the W-Rh compound W3Rh5 [Cmmm, No. 65] was studied in DFT-r2SCAN, where its DOS at EF with SOC equals 0.79 per eV per atom and its cohesive energy per atom with spin-orbit coupling (SOC) equals 6.29 eV per atom.